Simulation summary

* Sr3As2 in No. 164: r2SCAN+D4 conduction-band effective mass 0.43 m0
* Al2In3P2Sb3 in No. 160, ε = +3% along [1-100], all other strain components zero: HSE06 calculated band gap Eg 0.00 eV
* MoRh3Al2 in P4/mmm: HSE06 single-crystal elastic constant C33 399.4 GPa, single-crystal elastic constant C44 163.1 GPa, νH 0.254, longitudinal sound velocity vl (polycrystalline) 6.848 km s⁻¹, polycrystalline transverse sound velocity 3.933 km s⁻¹, θD from elastic constants 546.9 K
* AgPd3 in No. 221, under biaxial strain of -1.5% in the (001) plane: MVS (remark: doubtful) average vF 2.997 10⁵ m/s
* TiTa3Si2 in Fmm2, +1.5% biaxial strain in the (001) plane: PET-OMat-S (machine-learned potential) volume 16.3 Å3/atom
* RbAg2RhF6 in R-3: sX-LDA calculated band gap Eg 4.15 eV
* Cd2Ti in No. 129, cell parameters taken from TiAg2: PBEsol intrinsic resistivity at 300 K 29.5 μΩ·cm
* CsRbCa2P2 in P4mm: PET-OMat-S (machine-learned potential) formation energy -0.80 eV/atom
* ThCr2Si2-type Ni2LaAs2, under biaxial strain of +1.5% in the (001) plane: HSE06 (remark: without LO-TO splitting) highest phonon wavenumber at q = 0 (without LO–TO splitting) 226 cm-1
* Ti3Zn2Cd in Cmmm, on the lattice of Ti3Zn2Ga: r2SCAN softest optical mode frequency at q = 0 (negative if unstable) 124.3 cm-1
* Hf2RuRh in Fm-3m: LDA density of electronic states g(E) within roughly 0.2 eV on either side of the Fermi level 0.796 states/eV per atom, average vF 4.055 10⁵ m/s
* Zr2CN4 in P-3m1: PBEsol conduction-band effective mass 0.79 m0
* NaGeSb in No. 186, under biaxial strain of +2% in the (0001) plane: PET-OMat-S (machine-learned potential) volume 29.3 Å3/atom
* BiNiLa in No. 194: PET-OMat-S (machine-learned potential) softest optical mode frequency at q = 0 (negative if unstable) -48.80 cm-1
* Sr2SbI in No. 166: revTPSS conduction-band effective mass 0.38 m0
* TiZnO3 in No. 36: PBEsol (remark: doubtful) conduction-band effective mass 2.08 m0